Calculated properties

When the aqueous conversion of [Ce(SO3)(H2O)7]⁺ (capped square antiprismatic, doublet, ligand bound by 2 O) to [Ce(SO3)(H2O)6]⁺ (dodecahedral, doublet, ligand bound by 2 O) (balanced by liquid water; ligand, in any protonation state: sulfite) is calculated with ωB97M-V/SMD//B3LYP-D4 with no outer waters (remark: not checked against measurements), the standard Gibbs energy change at 25 °C is 0.9 kJ mol⁻¹. When the aqueous conversion of [MoO(C6H5O7)(H2O)2] (octahedral, doublet, ligand bound by 1 alcohol O and 2 carboxyl O, protonated at carboxyl O) to [MoO(C6H6O7)(OH)(H2O)] (octahedral, doublet, ligand bound by 1 alcohol OH and 2 carboxyl O, protonated at carboxyl O and coordinated alcohol O) (balanced by liquid water; ligand, in any protonation state: citrate) is calculated with ωB97M-V/SMD//B3LYP-D4 with 12 explicit outer waters and a learned potential's vibrations (remark: not checked against measurements; unsure by about 10 kJ/mol), the standard Gibbs energy change at 25 °C is 16.0 kJ mol⁻¹.